r2SCAN gives Ra2ZrTiO6 in Fm-3m (remark: doubtful: the cell and its end members may not have kept one structure) an energy of mixing from RaTiO3 and RaZrO3 in the Pm-3m structure of -5.462 meV/atom.